{"formula": "orthorhombic CaLa13Zr2", "sg": "Amm2", "case": "closely spaced dopants", "xc": "DFT (r2SCAN)", "shortest distance between the two Ca atoms [Å]": 3.609}